β-Si₃N₄(10-10) with 4.5 NH₂/nm² and 4.5 NH/nm², band of the bend of NH bonded to two Si (mixed with the antisymmetric Si-N stretch of NH bonded to two Si; 5 modes per cell) at the reacting site after the step N-H* + HfCl4 → N-HfCl3* + HCl, 1.3 nm² surface cell / rev-vdW-DF2 (remark: not checked against measurements; the product may have lower forms) / IR intensity per cell from the dynamic dipole normal to the surface: 3.0 km/mol
Si(110) covered with hydrogen except at the reacting site, band of the bend of SiH bonded to three Si (8 modes per cell) beside the reacting site before the step BCl3(g) → BCl2* + Cl* (at two bonded surface atoms (bare Si and bare Si)), 1.3 nm² surface cell / rev-vdW-DF2 (remark: not checked against measurements) / IR intensity per cell from the dynamic dipole normal to the surface: 4.6 km/mol
a-SiO₂ surface at a coverage of 4.1 OH/nm², band of the Si-O stretch of OH bonded to Si (mixed with the motion of the slab's own bonds; the lower in wavenumber of 2 such; one mode per cell) at the reacting site before the step O-H* + O-MoOCl3* → (O)2MoOCl2* + HCl (earlier: MoOCl4 binds at O-H and loses Cl as HCl), 1.5 nm² surface cell / DFT (PBEsol) (remark: not checked against measurements; one small patch, and a learned potential made the glass) / IR intensity per cell from the dynamic dipole normal to the surface: 8.6 km/mol